When the (0 0 1) surface plane of Nb3Au2 in I4/mmm (7.6 Å film) is calculated with PET-MAD-S 1.6 (machine-learned potential), the surface energy per unit area is 1.51 J/m².

When the (1 0 0) surface plane of Ag2CuSn in Pmn21 (6.9 Å film) is calculated with PBEsol, the surface energy per unit area is 0.86 J/m².

We ran PBEsol on the (0 0 1) surface plane of Ag2Cd in Immm (9.0 Å film) (remark: doubtful: it includes the strain energy of another functional's geometry) and found that its surface energy per unit area is 1.08 J/m².

When the (1 0 0) surface plane of Pb2SSe in Pmn21 (4.3 Å film) is calculated with LDA (remark: doubtful: it includes the strain energy of another functional's geometry), the surface energy per unit area is 0.34 J/m².

We ran PBE on the (0 1 0) surface plane of CuAl3 in C2/m (6.9 Å film) (remark: doubtful: it includes the strain energy of another functional's geometry) and found that its surface energy per unit area is 0.98 J/m².

We ran PW91 on the (100) surface of YAg2 in I4/mmm (5.4 Å film) (remark: doubtful: it includes the strain energy of another functional's geometry) and found that its surface energy per unit area is 1.25 J/m².

When the (001) surface of monoclinic ZrO2 in P21/c (5.3 Å film) is calculated with PBE, the surface energy per unit area is 1.04 J/m². In experiments on ZrO2 (monoclinic, P21/c), the mean surface energy is 3.4 J/m² (surface enthalpy, anhydrous surface, averaged over facets, calorimetry on nanoparticles).

When the (11-20) surface of rhombohedral Bi in R-3m (11.5 Å film) is calculated with MACE-MPA-0 (machine-learned potential), the surface energy per unit area is 0.32 J/m². When Bi (phase not stated) is measured, the mean surface energy is 0.55 J/m² (523 K).

When the (1 0 0) surface plane of Co2AgCu4 in C2/m (15.8 Å film) is calculated with vdW-DF-C09 (remark: doubtful: it includes the strain energy of another functional's geometry), the surface energy per unit area is 2.52 J/m².

When the (10-10) surface of wurtzite BP in P63mc (13.9 Å film) is calculated with SevenNet-0+D3(BJ) (machine-learned potential), the surface energy per unit area is 1.57 J/m².

When the (11-20) surface plane of SrLi4CTe in R3m (6.4 Å film) is calculated with PET-OMAD-S (machine-learned potential) (remark: doubtful: the cells may differ in a second way, such as a distortion that only some of them made, so their differences needn't come from the stated change), the surface energy per unit area is 0.49 J/m².

When the (0001) surface plane of Al3Ni2 in R-3m (9.9 Å film) is calculated with PBEsol, the surface energy per unit area is 1.19 J/m².

We ran LDA+U on the (0 1 0) surface plane of TiGeO4 in Cmmm (9.6 Å film) (remark: doubtful: it includes the strain energy of another functional's geometry) and found that its surface energy per unit area is 1.53 J/m².

We ran PET-OMat-S (machine-learned potential) on the (11-20) surface plane of InAl4P5 in R3m (5.9 Å film) and found that its surface energy per unit area is 0.83 J/m².

We ran PBEsol on the (10-10) surface plane of CoFe in R-3m (3.6 Å film) and found that its surface energy per unit area is 2.73 J/m².

We ran vdW-DF-C09 on the (11-20) surface plane of Li4AgCuSb2 in R3m (9.2 Å film) (remark: doubtful: it includes the strain energy of another functional's geometry) and found that its surface energy per unit area is 0.77 J/m².

When the (1 1 0) surface plane of NiCuO4 in Imma (4.0 Å film) is calculated with PBE (remark: doubtful: it includes the strain energy of another functional's geometry), the surface energy per unit area is 0.75 J/m².

We ran PET-MAD-S 1.6 (machine-learned potential) on the (11-20) surface plane of HgZnSe2 in P3m1 (6.2 Å film) and found that its surface energy per unit area is 0.27 J/m².

When the (11-20) surface plane of MoAs in P63/mmc (8.3 Å film) is calculated with PBEsol, the surface energy per unit area is 1.91 J/m².

We ran r²SCAN on the (1 0 0) surface plane of K2PdAs2 in Cmcm (9.9 Å film) (remark: doubtful: it includes the strain energy of another functional's geometry) and found that its surface energy per unit area is 0.42 J/m².

We ran PBE on the (1 1 1) surface plane of body-centered cubic Au (4.8 Å film) and found that its surface energy per unit area is 0.88 J/m². Experiment gives Au (Fm-3m) a mean surface energy of 1.37 J/m² (in ultra high vacuum or helium).

When the (0 0 1) surface plane of Pt2Al9 in P21/c (4.4 Å film) is calculated with WC (remark: doubtful: it includes the strain energy of another functional's geometry), the surface energy per unit area is 1.56 J/m².

We ran PBEsol on the (001) surface of PdSb2 in C2/c (9.0 Å film) and found that its surface energy per unit area is 0.84 J/m².

When the (0 1 0) surface plane of W3Mo in Cmmm (6.7 Å film) is calculated with EAM (force field), the surface energy per unit area is 2.47 J/m².

When the (1 1 0) surface plane of half-Heusler ScPdSb (8.9 Å film) is calculated with PET-OMAD-S (machine-learned potential), the surface energy per unit area is 1.31 J/m².

When the (11-20) surface plane of nickeline (NiAs) in P63/mmc (3.6 Å film) is calculated with PBE (remark: doubtful: it includes the strain energy of another functional's geometry), the surface energy per unit area is 0.57 J/m².

We ran r²SCAN on the (1 0 0) surface plane of TiSiO4 in C2/m (8.9 Å film) and found that its surface energy per unit area is 1.08 J/m².

When the (0 1 0) surface plane of TaW in P2/m (6.8 Å film) is calculated with PET-OMat-S (machine-learned potential), the surface energy per unit area is 2.74 J/m².

When the (0 1 0) surface plane of TiVO4 in Cmmm (6.5 Å film) is calculated with PBEsol, the surface energy per unit area is 0.34 J/m².

We ran r²SCAN on the (1 0 0) surface plane of GaAl4As5 in I-4 (18.0 Å film) (remark: doubtful: it includes the strain energy of another functional's geometry) and found that its surface energy per unit area is 1.47 J/m².

We ran PBE on the (0 1 0) surface plane of Nb2W3 in Fmmm (4.5 Å film) and found that its surface energy per unit area is 2.76 J/m².

We ran PBEsol on the (11-20) surface plane of RbLi4La in P6/mmm (7.8 Å film) and found that its surface energy per unit area is 0.29 J/m².